Simulation summary

[r²SCAN+D3(BJ)] ZrSe3 [P21/m], +2% uniaxial strain along [010]: calculated minimum direct band gap = 1.065 eV
[r2SCAN] MgAl2GeO6 [R3]: total (electronic + ionic) dielectric constant = 10
[r²SCAN+D3(BJ)-ATM] Cs2Rb2OBr2 [I4/mmm]: one-third of the trace of the high-frequency dielectric tensor = 2.680, directionally averaged long-wavelength refractive index = 1.637
[PET-OMAD-S (machine-learned potential)] Mg2La2Sb2N [I4/mmm]: volume = 23 Å³ per atom
[r2SCAN] In8SnPb [C2/m], -2.4% (010) biaxial strain (remark: without LO-TO splitting): highest Γ-point phonon frequency = 113 cm⁻¹
[EAM (force field)] Zr3Mo [Immm]: lowest zone-center optical phonon frequency (negative if imaginary) = -69.06 cm⁻¹
[PET-OMAD-S (machine-learned potential)] Ca2PBr [R-3m]: formation energy per atom = -1.6 eV/atom
[LDA] Al3P2N [I-4m2]: electron band mass = 0.25 m_0